Simulation summary

With r²SCAN, we obtain for tetragonal Mn₄NiIrAl₂ [P4̄m2] a net magnetic moment of 0.17 μB/atom.
Calculations on rhombohedral CaSc(BO₃)₂ [R3̄] with r²SCAN yield a net magnetic moment of 0.10 μB/atom.
With r²SCAN, we obtain for AmMoO6 [P21/c] a net magnetic moment of 0.19 μB/atom.
With r²SCAN, we obtain for cubic TiVRhIn [F4̄3m] a net magnetic moment of 0.75 μB/atom.
Calculations on orthorhombic Eu₂AgSi₃ [Fddd] with r²SCAN yield a net magnetic moment of 2.34 μB/atom.
With r²SCAN, we obtain for monoclinic Li₃Mn₂NpSe₆ [C2/m] a net magnetic moment of 1.00 μB/atom.
Calculations on trigonal NaTlMnBr₆ [P312] with r²SCAN+U+rVV10 yield a net magnetic moment of 0.00 μB/atom.
Calculations on hexagonal CoNiGe [P6₃/mmc] with r²SCAN yield a net magnetic moment of 0.00 μB/atom.
Calculations on monoclinic Ni₄Rh₃Ir₂ [C2/m] with r²SCAN yield a net magnetic moment of 0.67 μB/atom.
Calculations on tetragonal EuCuSeF [P4/nmm] with r²SCAN yield a net magnetic moment of 1.75 μB/atom.
With r²SCAN+U, we obtain for Cs3UCl6 [P21/c] a net magnetic moment of 0.30 μB/atom.
With r²SCAN+U, we obtain for tetragonal SrAcCrO₄ [I4mm] a net magnetic moment of 0.00 μB/atom.
Calculations on monoclinic Na₂LiGdI₆ [C2] with r²SCAN+rVV10 yield a net magnetic moment of 0.70 μB/atom.
With r²SCAN+rVV10, we obtain for NiIn2Se4 [P1] a net magnetic moment of 0.00 μB/atom.
With r²SCAN+rVV10, we obtain for RbK2MoS4 [C2] a net magnetic moment of 0.12 μB/atom.
With r²SCAN+rVV10, we obtain for trigonal CsHgRuCl₆ [P312] a net magnetic moment of 0.00 μB/atom.
Calculations on tetragonal CaFe₂Al₂C [P4/mmm] with r²SCAN yield a net magnetic moment of 0.00 μB/atom.
With r²SCAN, we obtain for trigonal SrCrTeO₆ [P312] a net magnetic moment of 0.00 μB/atom.
With r²SCAN, we obtain for tetragonal Zr₃Fe₂Co [P4/mmm] a net magnetic moment of 0.34 μB/atom.
Calculations on V2Si2O7 [Fd-3m] with r²SCAN+U yield a net magnetic moment of 0.36 μB/atom.
Calculations on monoclinic Y₆CoAu₂ [P2₁/c] with r²SCAN yield a net magnetic moment of 0.00 μB/atom.
With r²SCAN, we obtain for rhombohedral Mg₂Co₃P [R3̄m] a net magnetic moment of 0.37 μB/atom.
Calculations on Mn6GaGe [P-6m2] with r²SCAN yield a net magnetic moment of 0.72 μB/atom.
With r²SCAN+U, we obtain for rhombohedral Li₂Fe₃VO₈ [R3̄m] a net magnetic moment of 0.00 μB/atom.
With r²SCAN, we obtain for orthorhombic MnNi₅ [Cmmm] a net magnetic moment of 1.17 μB/atom.
Calculations on tetragonal MnHfTaO₆ [P4₂nm] with r²SCAN+U yield a net magnetic moment of 0.00 μB/atom.
Calculations on orthorhombic HfVB₄ [Immm] with r²SCAN yield a net magnetic moment of 0.12 μB/atom.
With r²SCAN, we obtain for Sc2MnRh5B2 [P4/mbm] a net magnetic moment of 0.42 μB/atom.
With r²SCAN, we obtain for Ba12Sr3Ca [P4/mmm] a net magnetic moment of 0.05 μB/atom.
Calculations on cubic Nb₆VRh [Pm3̄] with r²SCAN yield a net magnetic moment of 0.23 μB/atom.
With r²SCAN+rVV10, we obtain for C12H8Cu3N14O6 [P-1] a net magnetic moment of 0.07 μB/atom.
With r²SCAN, we obtain for L10 NiPd a net magnetic moment of 0.60 μB/atom.